DFT results

Compound	Space group	Functional	Energy relative to the composition-weighted average of InGaP<sub>2</sub> and InAlP<sub>2</sub> in their Cm forms [meV/atom]
In<sub>3</sub>Al<sub>2</sub>GaP<sub>6</sub> (indium aluminum gallium phosphide)	Cm	r²SCAN+rVV10	0.580